| formula | symmetry | case | method | remark | result | experiment |
|---|---|---|---|---|---|---|
| Cd–Se bond cleavage in Cd(OH)(H2O)2-SeH (a cluster model of CdSe) by HBr in aqueous solution | - | pathway with the new ligand coordinating to the metal first, 3 additional explicit waters, preformed etchant complex at 1 mol/L | ωB97M-V/SMD//B3LYP-D4 | this method missed its lab check; includes the metal's uptake of water; the metal may hold too few waters | ΔG of the reactant complex vs. separated reactants (25 °C) -75.4 kJ mol⁻¹; Gibbs free energy of the first transition state (Cd-Br bond formation) relative to the separated reactants at 25 °C -69.3 kJ mol⁻¹; ΔG of the intermediate vs. separated reactants (bond intact, new ligand other than H2O on the metal, 25 °C) -93.6 kJ mol⁻¹; G_rel(TS2) at 25 °C (Cd–Se bond rupture, isolated reactants = 0) -45.1 kJ mol⁻¹; ΔG of the product complex vs. separated reactants (25 °C) -52.7 kJ mol⁻¹ | - |
| zircon-type HfSiO4 | - | Bi-for-Si substitution | HSE06 | this method missed its lab check on levels | emission FWHM at room temperature for electron capture in charge state 0 0.73 eV | - |
| beta-Si3N4 | P6_3/m, #176 | Tc-for-Si substitution, charge 0, spin 1/2, about Cs symmetry, nucleus: Tc with 4 N at 1.87 to 2.02 Å, part of the defect and with the most spin | PBEsol on HSE06 geometries | - | spin density integrated over the atom's Voronoi cell 0.659 electrons | - |
| A-La2O3 | - | pair made of a Zr-for-La substitution and the O self-interstitial, charge +2, at a 6-fold site of O, C1 symmetry, atom: the defect's O, with 1 O, 1 Zr and 3 La as neighbours | r2SCAN | - | Einstein wavenumber ν̃_E in the stiffest direction with the remaining atoms held fixed 715 cm⁻¹; ν̃_E (intermediate-stiffness axis, all other atoms fixed) 409 cm⁻¹; lowest vibrational wavenumber from the single-atom partial Hessian (all other atoms frozen) 161 cm⁻¹ | - |
| monoclinic HfO2 | - | Lu-for-Hf substitution, charge 0, spin 1/2, about C1 symmetry, nucleus: Hf with 7 O at 2.04 to 2.22 Å, 2.21 Å from the atom with the most spin | HSE06 | a lower, rearranged state exists | spin density integrated over the atom's Voronoi cell -0.012 electrons; net p-electron spin within the atom's projector augmented-wave sphere -0.001 electrons; integrated d spin density inside the atomic PAW sphere -0.012 electrons | - |
| Ir(CH2CHCH2)3* → Ir(CH2CHCH2)2* + CH2CHCH2* on Ir(111) precovered with 7.4 O atoms/nm² | - | A = 1.61 nm² | r2SCAN+rVV10//rev-vdW-DF2 | the same calculation in rev-vdW-DF2 missed its lab check on clean surfaces' barriers | activation barrier relative to the adsorbed reactant 0.19 eV | - |
| O2 Ru1 | P4_2/mnm, #136 | bound C–vacancy pair, with the vacancy on the Ru site,, carbon with 3 O in its first coordination shell | r2SCAN+rVV10 on rescaled r2SCAN geometries | not checked against measurements; run without spin, though r2SCAN would give the crystal moments | Eb of interstitial C to the vacancy (no ZPE, Eb > 0 for attraction) 4.37 eV; C–vacancy binding energy (relative to interstitial C, positive for attraction, with r2SCAN ZPE correction) 4.36 eV | - |
| baddeleyite (ZrO2) | - | Ag-for-Zr substitution, charge -2, spin 1/2, about C1 symmetry, nucleus: Zr with 7 O at 1.97 to 2.28 Å, 3.84 Å from the atom with the most spin | HSE06 | hardly checked against measurements for such a metal; the isotropic part is numerically unsure by about 3 MHz; the isotropic part lacks core polarization | ⁹¹Zr Fermi contact term A_iso -4.96 MHz | - |
| amorphous InGaZnO4 (bare surface) | - | etch step NF3(g) → F (on 2 Zn) + NF2 (on 1 O) (NF3 breaking its N-F bond), in-plane cell area of 1.16 nm² | r2SCAN+rVV10 | one patch of a glass that a learned potential made; charges from the smooth valence density | Bader effective charge of the reacting Zn atom at the reaction's saddle point 1.31 e; Bader effective charge of the reacting O atom at the reaction's saddle point -1.12 e; Bader effective charge of the reacting N atom at the reaction's saddle point 0.86 e; Bader effective charge of the reacting F atom at the reaction's saddle point -0.45 e | - |
| 1T-HfS2 | P-3m1 | Li on Hf's site | r2SCAN+rVV10 | - | Bader charge of the Li atom in charge state +1 0.87 e; Bader charge of the Li atom in charge state -1 0.88 e; Bader charge of the Li atom in charge state -3 0.89 e | - |
| SiFN(CH3)2* → SiN(CH3)2* + F* on the Si/Ti-terminated C54-TiSi2(131) surface (lattice parameters a < b < c) | - | - | r2SCAN+rVV10//rev-vdW-DF2 | not checked against measurements | reaction energy with each species adsorbed separately -0.48 eV | - |
| vitreous Y2Si2O7 | - | one Kr atom, at one cell's bottleneck, in a ring of 4 Y, 2 Si and 6 O atoms, centred 1.39 Å from the nearest atom of the undisturbed glass, closest contact Kr to O 2.71 Å | r2SCAN on r2SCAN+rVV10 geometries | not checked against measurements; a learned potential made the glass; bonds of the glass change; a lower path may be missing | energy barrier for permeation from the gas phase to the highest saddle point on the most favourable path through the glass 5.12 eV; Ea for diffusion (highest transition state on the easiest route through the glass vs. the most stable site) 3.87 eV | - |
| polar orthorhombic (Pca21) Hf0.5Zr0.5O2 with Ga on 3.12% of the cation sites and P on 3.12% of the cation sites | - | unstressed, one Hf15Zr15GaPO64 special quasi-random structure, single-domain, long axis labelled 1, positive 3 along the polarization relative to the fluorite parent phase | LDA | not checked against measurements | e33 piezoelectric coefficient -1.56 C/m²; e31 piezoelectric coefficient -1.56 C/m²; e32 piezoelectric coefficient -1.68 C/m²; e15 piezoelectric coefficient -0.15 C/m²; e24 piezoelectric coefficient 0.79 C/m² | - |
| amorphous phase of In-Ga-Zn-O with 1:4:1 cation stoichiometry | - | O atom (bonded to 1 In and 3 Ga; 3.07 Å from the defect) at an O vacancy holding one H (charge +1; as H on metal; the missing O was bonded to 1 In, 1 Ga and 1 Zn; nearest metals Ga at 1.9 Å, In at 2.1 Å, Zn at 2.2 Å, Ga at 3.5 Å and Zn at 3.6 Å) | r2SCAN | not checked against measurements; a learned potential made the glass; without the cell's charged background, about 0.2 eV higher per unit of positive charge; with the core hole its sign may differ | initial-state O 1s core-level shift (CLS) from the mean O binding energy in the defect-free film 0.79 eV; defect-induced initial-state shift in the O 1s binding energy of the same atom 0.11 eV | - |
| Ni2 Si1 | Pnma, #62 | - | RPBE on r2SCAN geometries | - | heat of formation -0.51 eV per atom | formation enthalpy -132 kJ/mol (anti-PbCl2 type, low-temperature form, 298 K) |
| polar orthorhombic Hf0.5Zr0.5O2(111) thin film (space group Pca2_1) with platinum (111) top and bottom electrodes shorted together | - | 6 cation planes thick, ordered alloy, fcc Pt strained to fit the film, abrupt single-domain model, polarization counted from cubic fluorite, with 1/2 O added for each outermost cation at its top interface, polarized away from the top interface | TASK on r2SCAN+rVV10 geometries | not checked against measurements; an electrode reconstructed; an electrode reconstructed in the reference capacitor | n-type Schottky barrier shift at the top interface with respect to the stoichiometric case 0.89 eV | - |